DFT results

Calculations on substitutional N on an O site with added F near the amorphous SiO₂/amorphous InGaZnO₄ interface (6.5 Å into the amorphous InGaZnO4 from interface 1) with r2SCAN (remark: one site in one model; includes a wider rearrangement of the stack; a lower state of another sort isn't counted; an unsure charge correction; not checked against measurements) yield a F dissociation energy to interstitial F 5.1 Å into a-InGaZnO₄, E_F at the VBM of a-InGaZnO₄ of 0.86 eV and a binding energy (positive if bound) relative to interstitial F 5.1 Å into the amorphous InGaZnO₄, Fermi level at mid-gap of amorphous InGaZnO₄ of 0.86 eV.